Simulation summary

r2SCANh gives Zn2SnSiAs4 (I-4) a magnetic moment of 0.00 μ_B/atom.